According to PBE+D3(BJ), NbSeTe [P$\bar{3}$m1] (in the MoSeTe lattice) has a mean distance to the nearest neighbour of 2.639 Å and a mean distance from the Nb site to its 6 nearest neighbours of 2.675 Å.

According to DFT (PBEsol), NiAs-type molybdenum mononitride (+4.5% shear deformation between [11$\bar{2}$0] and [0001]) has a mean distance to the nearest neighbour of 2.119 Å, a shortest distance from N to its first shell of neighbours of 2.119 Å and a longest distance from N to its first shell of neighbours of 2.203 Å.